Simulation summary

Task: estimate the r²SCAN result for tetragonal MgGa6Al (P4/mmm, No. 123).
Answer: ρλ figure of merit along the worst transport axis 12.1 ×10⁻¹⁶ Ω m²

Task: estimate the r2SCAN shifted to the HSE06 gap result for cubic Tl2AgRhF6 (Fm-3m, No. 225).
Answer: direct absorption onset at α = 10 μm⁻¹ 4.34 eV, direct absorption coefficient at 589 nm 0.00 per μm and ideal solar cell efficiency η (thickness L = 0.5 μm, direct absorption) 0.8 %

Task: estimate the r²SCAN result for tetragonal Sr2PdPt4As3 (P-4m2, No. 115).
Answer: V/N 19.9 Å³ per atom

Q: What does r²SCAN give for tetragonal Ir2WAl (P4/mmm, No. 123)?
A: The ⟨V_Bader⟩(Ir) is 19.6 Å3, the ⟨V_Bader⟩(W) is 13.1 Å3 and the ⟨V_Bader⟩(Al) is 4.2 Å3.

Q: What does r2SCAN shifted to the HSE06 gap give for orthorhombic La2NCl2F (Ibam, No. 72)?
A: The refractive index along the a axis at 589 nm is 2.07, the refractive index for 589 nm light polarised parallel to the b-axis is 2.09 and the n_c(589 nm) is 2.14.

Task: estimate the r2SCAN+rVV10 result for orthorhombic RbAg4Cl7 (Immm, No. 71).
Answer: V/N 23.7 Å³ per atom

Q: What does r²SCAN give for orthorhombic CaLaCo (Cmcm, No. 63)?
A: The V_zz at the Ca nucleus is -0.41 ×10²¹ V/m², the EFG asymmetry parameter η at the Ca site is 0.09, the size of the Ca NMR quadrupolar coupling C_Q is 0.402 MHz, the highest-frequency Ca NQR line is 0.086 MHz, the V_zz at the La nucleus is -3.06 ×10²¹ V/m² and the EFG asymmetry parameter η at the La site is 0.12.

Task: estimate the r²SCAN result for tetragonal SrY4In5 (P4/mmm, No. 123) (remark: metallic, and in good metals electrons carry most of the heat).
Answer: ratio of bulk to shear moduli (K/G) 2.48, longitudinal speed of sound 3.64 km/s, transverse acoustic velocity 1.86 km/s, v_m 2.09 km/s, Debye temperature 205 K and theoretical minimum κ_L 0.45 W/(m K)

Q: What does r2SCAN+rVV10 give for monoclinic C8H4O4Sn (C2, No. 5)?
A: The average partial charge on tin by Bader partitioning is 1.47 e, the average partial charge on hydrogen by Bader partitioning is 0.08 e, the average partial charge on carbon by Bader partitioning is 0.41 e and the average partial charge on oxygen by Bader partitioning is -1.26 e.

Task: estimate the r²SCAN result for hexagonal Zr3RhIr2Zn3 (P-62m, No. 189).
Answer: elastic modulus c11 240 GPa, elastic modulus c12 155 GPa, elastic modulus c13 135 GPa, elastic modulus c33 167 GPa and elastic modulus c44 70.9 GPa

Q: What does r²SCAN give for La2PtSn4 (Amm2) (remark: metallic, and in good metals electrons carry most of the heat)?
A: The ratio of bulk to shear moduli (K/G) is 2.02, the longitudinal speed of sound is 3.70 km/s, the transverse acoustic velocity is 2.02 km/s, the v_m is 2.25 km/s, the Debye temperature is 222 K and the theoretical minimum κ_L is 0.47 W/(m K).

Q: What does r2SCAN+rVV10 give for triclinic C10H8N2O4S (P-1, No. 2)?
A: The nitrogen 2p occupation number per atom is 2.7, the band center ε_2p − E_VBM of occupied N states is -6.81 eV, the sulfur 3p occupation number per atom is 3.7 and the band center ε_3p − E_VBM of occupied S states is -3.33 eV.